compound	space group	system	functional	result
Bi$_2$O$_2$BrCl$_3$	No. 8	element: Br	r²SCAN	field gradient Vzz at Br 119.29 10²¹ V/m²; asymmetry η of the gradient at Br 0.04; quadrupole coupling of ⁷⁹Br 890.4 MHz; quadrupole resonance frequency of ⁷⁹Br 445.3 MHz
(CF$_4$)(ClF)	No. 160	-	rev-vdW-DF2	volume 17.2 Å³/atom